Calculated properties

Task: estimate the SevenNet-l3i5 (machine-learned potential) result for V4Rh in I4/m.
Answer: formation energy per atom -0.17 eV atom⁻¹

Q: What does optB88-vdW give for BaAlGaSn2 in I-4m2 (remark: doubtful: it includes the strain energy of another functional's geometry)?
A: The formation energy per atom is -0.31 eV atom⁻¹.

Q: What does r2SCAN+SOC give for CuAgSn in R-3m?
A: The formation energy per atom is 0.11 eV atom⁻¹.

Q: What does r2SCAN+D3(BJ)-ATM give for MgHg3SeTe3 in R3m?
A: The formation energy per atom is -0.39 eV atom⁻¹.

Q: What does r2SCAN meta-GGA give for Zr3FeRh2 in P4/mmm?
A: The formation energy per atom is -0.58 eV atom⁻¹.

Task: estimate the MACE-MPA-0 (machine-learned potential) result for Au3InSb in P-6m2.
Answer: formation energy per atom -0.03 eV atom⁻¹

Task: estimate the GGA-PBEsol result for Rb3InI4 in Cmmm.
Answer: formation energy per atom -1.36 eV atom⁻¹

Q: What does GGA-PBEsol give for Sn2Ge3Si3 in Pm?
A: The formation energy per atom is 0.08 eV atom⁻¹.

Q: What does r2SCAN meta-GGA give for AgAsS in Pnma?
A: The formation energy per atom is -0.13 eV atom⁻¹.

Task: estimate the mBEEF result for Pb2BiNbO6 in P4/mmm.
Answer: formation energy per atom -1.55 eV atom⁻¹

Task: estimate the WC result for TiAgCu in I4mm.
Answer: formation energy per atom -0.01 eV atom⁻¹

Q: What does HSE06 hybrid DFT give for Ba3Sr3O2S4 in Cm?
A: The formation energy per atom is -2.33 eV atom⁻¹.

Task: estimate the WC result for LiCo2GaSe4 in I-42m (remark: doubtful: it includes the strain energy of another functional's geometry).
Answer: formation energy per atom -0.34 eV atom⁻¹

Task: estimate the r2SCAN meta-GGA result for NbTiMo2Si4 in Pm.
Answer: formation energy per atom -0.48 eV atom⁻¹

Q: What does PET-OMat-S+D3(BJ) (machine-learned potential) give for Zn3In2Se6 in R3?
A: The formation energy per atom is -0.59 eV atom⁻¹.

Q: What does r2SCAN meta-GGA give for Nb3GaC2 in P63/mmc (remark: doubtful: two programs disagree under PBEsol)?
A: The formation energy per atom is -0.68 eV atom⁻¹.

Q: What does vdW-DF give for BaZnSi2N4 in I-4 (remark: doubtful: it includes the strain energy of another functional's geometry)?
A: The formation energy per atom is -0.85 eV atom⁻¹.

Q: What does HSE06 hybrid DFT give for Ta3C2 in R-3m (remark: doubtful: it includes the strain energy of another functional's geometry)?
A: The formation energy per atom is -0.78 eV atom⁻¹.

Task: estimate the HSE06 hybrid DFT result for Ti4W in I4/m.
Answer: formation energy per atom 0.08 eV atom⁻¹

Q: What does r2SCAN meta-GGA give for HfW3 in P4/mmm?
A: The formation energy per atom is 0.11 eV atom⁻¹.

Q: What does HSE06 hybrid DFT give for Cs3RbNa2P2 in P3m1 (remark: doubtful: it relaxed to a cell whose proportions differ from the given one's by over 8%)?
A: The formation energy per atom is -0.25 eV atom⁻¹.

Q: What does PET-OMAD-S (machine-learned potential) give for ZrMoGe2Si2 in C2/m?
A: The formation energy per atom is -0.40 eV atom⁻¹.

Task: estimate the MACE-MPA-0+D3(BJ) (machine-learned potential) result for Cd2SiO4 in I-42m.
Answer: formation energy per atom -1.99 eV atom⁻¹

Task: estimate the r2SCAN meta-GGA result for Ta2Mo2S7Se in P3m1 (remark: doubtful: it includes the strain energy of another functional's geometry).
Answer: formation energy per atom -0.90 eV atom⁻¹

Task: estimate the HSE06 hybrid DFT result for WMoIrPt in Pmmm (remark: doubtful: it includes the strain energy of another functional's geometry).
Answer: formation energy per atom -0.32 eV atom⁻¹

Task: estimate the PET-MAD-S 1.6 (machine-learned potential) result for Li2ZnGeSe4 in Pc.
Answer: formation energy per atom -0.92 eV atom⁻¹

Q: What does WC give for Cs2MgC2O6 in R-3m (remark: doubtful: it includes the strain energy of another functional's geometry)?
A: The formation energy per atom is -1.91 eV atom⁻¹.

Q: What does TM give for ScAu2Sn in I4/mmm (remark: doubtful: it includes the strain energy of another functional's geometry)?
A: The formation energy per atom is -0.59 eV atom⁻¹.

Q: What does r2SCAN meta-GGA give for SrTa2O6 in P-31m?
A: The formation energy per atom is -3.28 eV atom⁻¹.

Q: What does optPBE-vdW give for CeSn3O8 in Pm-3m?
A: The formation energy per atom is -2.02 eV atom⁻¹.

Task: estimate the RPA@r2SCAN result for HfMoCu in P4/nmm (remark: doubtful: it includes the strain energy of another functional's geometry).
Answer: formation energy per atom -0.15 eV atom⁻¹

Q: What does r2SCAN meta-GGA give for BaPdSiGe2 in I4mm?
A: The formation energy per atom is -0.55 eV atom⁻¹.